DFT results

baddeleyite-type NbNO (P2₁/c) | PBEsol | minimum distance from Nb to any other atom 1.986 Å
monoclinic TiNbN₂ (C2/m) | LDA | minimum distance from Nb to any other atom 2.146 Å
NbO2 (C2/m) | PBEsol | minimum distance from Nb to any other atom 1.786 Å
monoclinic YNbO₄ (P2/c), P2/c symmetry prior to optimization | PBEsol | minimum distance from Nb to any other atom 1.858 Å
monoclinic Nb₂S₅ (C2/m) | PBE | minimum distance from Nb to any other atom 2.268 Å
monoclinic TiNbS₄ (P2₁/c) | PBEsol | minimum distance from Nb to any other atom 2.403 Å
orthorhombic ordered KTa₀.₅Nb₀.₅O₃ (Pmm2) | PBEsol (remark: doubtful) | minimum distance from Nb to any other atom 1.926 Å